Calculated properties

We ran DFT-r2SCAN on CaInN (P4/nmm) and found that its second-order elastic constant C11 is 128 GPa, its second-order elastic constant C12 is 38.3 GPa, its second-order elastic constant C13 is 47.2 GPa, its second-order elastic constant C33 is 181 GPa, its second-order elastic constant C44 is 57.9 GPa and its second-order elastic constant C66 is 34.8 GPa.

When CsLiCrO4 (cesium lithium chromate) (P21/c, monoclinic) is calculated with DFT-r2SCAN, the n-type DOS effective mass is 15 m_e, the Nc at room temperature is 1.4e+21 cm^-3, the gap to the next-higher conduction band is 0.00 eV, the mh* is 13 m_e, the hole density-of-states effective mass is 11 m_e and the hole effective density of states (Nv) at room temperature is 9.3e+20 cm^-3.

When C10H15CuN3O4 (P-1, triclinic) is calculated with DFT-HSE06, the calculated band gap Eg is 3.34 eV.

We ran r2SCAN+rVV10 on NaZrBr4 (P2/m) and found that its E_hull is 59 meV per atom, its energy of cohesion is 3.77 eV per atom and its mass density is 4.14 g/cm^3.

We ran DFT-r2SCAN on CuV3O8 (Cm) and found that its 3d orbital population per Cu atom (occupied states) is 9.4, its EF-referenced center of mass of the occupied Cu 3d partial DOS is -2.05 eV, its 3d orbital population per V atom (occupied states) is 2.9, its EF-referenced center of mass of the occupied V 3d partial DOS is -5.23 eV, its 2p orbital population per O atom (occupied states) is 4.8 and its EF-referenced center of mass of the occupied O 2p partial DOS is -4.67 eV.

We ran DFT-r2SCAN on Y3IrPd2Al3 (P-62m, hexagonal) and found that its spectral reflectance R(λ) at 450 nm is 41 %, its spectral reflectance R(λ) at 550 nm is 48 %, its spectral reflectance R(λ) at 633 nm is 50 % and its spectral reflectance R(λ) at 650 nm is 51 %.

When MgRhPtIn (F-43m, cubic) is calculated with DFT-r2SCAN, the small-sphere absorption in water over the 400–700 nm range is 20 μm²/μm³ and the small-sphere absorption in water over the 700–1350 nm range is 7.0 μm²/μm³.

We ran DFT-r2SCAN on Sc3Ni4P4 (Immm, orthorhombic) and found that its Drude plasma energy ħΩ_p is 2.62 eV, its RMS Fermi velocity is 3.47 ×10⁵ m/s, its bulk resistivity × electron mean free path is 27.0 ×10⁻¹⁶ Ω m², its minimum unscreened plasma frequency is 1.87 eV, its maximum Drude plasma frequency is 3.16 eV and its resistivity × MFP along the best axis is 19.3 ×10⁻¹⁶ Ω m².

When Zr2Au6Zn (C2/m) is calculated with DFT-r2SCAN, the ε″ (interband, 0.5 eV) is 51, the ε″ (interband, 0.75 eV) is 38, the ε″ (interband, 1 eV) is 30, the ε″ (interband, 1.25 eV) is 24, the ε″ (interband, 1.5 eV) is 21 and the ε″ (interband, 2 eV) is 19.

When Ti3TaIr2 (P4/mmm, tetragonal) is calculated with DFT-r2SCAN, the ε″ (interband, 0.5 eV) is 74, the ε″ (interband, 0.75 eV) is 51, the ε″ (interband, 1 eV) is 46, the ε″ (interband, 1.25 eV) is 37, the ε″ (interband, 1.5 eV) is 27 and the ε″ (interband, 2 eV) is 20.

When Hf2TaAl (P4/mmm) is calculated with DFT-r2SCAN, the ε″ (interband, 0.5 eV) is 33, the ε″ (interband, 0.75 eV) is 24, the ε″ (interband, 1 eV) is 24, the ε″ (interband, 1.25 eV) is 20, the ε″ (interband, 1.5 eV) is 20 and the ε″ (interband, 2 eV) is 17.

When Ba2Pt3IrO12 (C2/m, monoclinic) is calculated with DFT-r2SCAN, the formation energy per atom is -1.22 eV per atom.

When C9H9N5O (P-1, triclinic) is calculated with r2SCAN+rVV10, the E_hull is 243 meV per atom, the energy of cohesion is 4.94 eV per atom and the mass density is 1.55 g/cm^3.

When CaV2F12 (P-1, triclinic) is calculated with r2SCAN+rVV10, the second-order elastic constant C45 is 4.1 GPa, the second-order elastic constant C46 is 0.6 GPa and the second-order elastic constant C56 is -4.0 GPa.

When RhAl4Ge (I41/amd, tetragonal) is calculated with DFT-r2SCAN, the shear elastic modulus is 54.2 GPa, the Young's modulus (Y) is 139 GPa, the Poisson's ratio is 0.28, the mass density is 4.49 g/cm^3, the inverse volume compressibility is 105 GPa and the universal anisotropy index A^U is 0.39.

We ran DFT-r2SCAN on Th4PaO10 (I4/m) and found that its magnetic moment on the protactinium atom is 0.76 μ_B.